Simulation summary

[PBE+D3(BJ)] Cd2In2O5 (P-3m1): energy of formation = -1.28 eV/atom
[PET-MAD-S 1.6 (machine-learned potential)] Nb2AgCu (#99): energy of formation = 0.16 eV/atom